At the r²SCAN with HSE06 band edges level, a sulfur vacancy in RhSbS₃ [Pnma, no. 62] (crystallographic site 4c, frac. coords. [0.17, 0.25, 0.49]) shows a trap level E_t − E_v (2+/0) of 0.30 eV, a trap depth E_c − E_t (2+/0) of 0.94 eV, a trap level E_t − E_v (0/2−) of 0.74 eV and a trap depth E_c − E_t (0/2−) of 0.50 eV.
According to r²SCAN with HSE06 band edges, an oxygen self-interstitial in Mg₃TeO₆ [R3̄, no. 148] has a trap level E_t − E_v (2+/+) of 0.52 eV, a trap depth E_c − E_t (2+/+) of 4.58 eV, a trap level E_t − E_v (+/0) of 1.34 eV, a trap depth E_c − E_t (+/0) of 3.76 eV, a trap level E_t − E_v (0/2−) of 3.43 eV and a trap depth E_c − E_t (0/2−) of 1.67 eV.
According to r²SCAN+rVV10 with HSE06 band edges, a strontium vacancy in Sr₃ScP₃ [P2₁/c, no. 14] (Wyckoff position 4e at (0.31, 0.74, 0.79)) (remark: further charges may be stable) has a trap level E_t − E_v (3+/2+) of 0.34 eV, a trap depth E_c − E_t (3+/2+) of 2.01 eV, a trap level E_t − E_v (2+/−) of 0.69 eV, a trap depth E_c − E_t (2+/−) of 1.66 eV, a trap level E_t − E_v (−/2−) of 0.73 eV and a trap depth E_c − E_t (−/2−) of 1.61 eV.
At the HSE06 level, a (101̄1)-oriented V₂Fe₃Ge₂ surface [R3m, no. 160] (top layer V, then Fe, Ge, Fe, V and Fe, from the bulk band edges) shows an IP of 4.18 eV.
At the r²SCAN level, the (001) surface of MnP-type NiSi [Pnma] (ending in Si over Ni) shows a workfunction of 4.51 eV. In the lab, NiSi (Pnma) shows a work function of 4.84 eV.
According to r²SCAN+rVV10, a (011)-oriented BaLaAgS₃ surface [Cmcm, no. 63] (top layer Ag, then S, from the bulk band edges) has an electron affinity (EA) of 3.59 eV.
At the r²SCAN with HSE06 band edges level, a zinc vacancy in Sr₉Cu₂Zn₄O₁₄ [C2/m, no. 12] (4i site at (0.39, 0, 0.8)) (remark: further charges may be stable) shows an unpaired electron count at charge +2 of 0.00, an unpaired electron count at charge -1 of 1 and an unpaired electron count at charge -2 of 0.00.
According to HSE06, a complex of a lanthanum-for-hafnium substitution and a carbon-for-oxygen substitution in monoclinic HfO₂ (remark: the host may rearrange around C_O–La_Hf(+5); C_O–La_Hf(+5) may not be converged; the host may rearrange around C_O(+6); C_O(+6) may not be converged) has a binding energy ((C_{O}–La_{Hf})⁵⁺ formed from C_{O}⁶⁺ + La_{Hf}⁻, energy cost of separating the pair) of 2.05 eV.
At the r²SCAN+rVV10 with HSE06 band edges level, hydrogen at an interstitial site in BaGa₂Se₄ [Cccm, no. 66] (defect formation energy minimized over growth conditions) shows an E_f(q = +1, E_F = E_VBM) of 0.42 eV and an E_f(q = -1, E_F = E_VBM) of 4.25 eV.
According to r²SCAN, the (110) surface of TiSnO4 [I41md] (ending in 2 O over TiSn) has a directionally averaged tensile surface stress of 0.6 N/m.
According to r²SCAN with HSE06 band edges, a bismuth-for-indium substitution in ZnInGaO₄ [R3m, no. 160] (remark: further charges may be stable) has an unpaired electron count at charge +2 of 0.00, an unpaired electron count at charge +1 of 1 and an unpaired electron count at charge 0 of 0.00.
According to r²SCAN, a (001)-oriented orthorhombic BaNb₂O₆ surface [C222₁, no. 20] (top layer Ba₂O₂, then 3 O and, on the other side, top layer 3 O, then 2 Nb) has an average surface formation energy of 0.94 J m-2, a position of filled surface states above the valence band edge of 0.19 eV and a tensile surface stress averaged over both faces and all in-plane directions of 0.2 N/m.
According to r²SCAN, Ca₃PtZn₃ [C2/m, no. 12] has a total DOS at the Fermi energy calculated with SOC of 0.56 per eV per atom and a cohesive energy with SOC of 2.76 eV per atom.
According to r²SCAN+rVV10, a (001)-oriented C₁₀H₈N₆Se₂Zn surface [Cmce, no. 64] (top layer Se, then C, N (out of C₂N₃) and Zn, from the bulk band edges) has an IP of 7.43 eV.
According to r²SCAN, a (001)-oriented LaCu surface [Pnma, no. 62] (top layer LaCu, then LaCu) has an out-of-plane displacement of outer lanthanum atoms (positive away from the slab centre) of -0.14 Å and an out-of-plane displacement of outer copper atoms (positive away from the slab centre) of -0.28 Å.
According to HSE06, a (210)-oriented ordered In₀.₇₅Al₀.₂₅Sb surface [P4̄3m, no. 215] (top layer Sb, then InAl, from the bulk band edges) has an IP of 4.60 eV.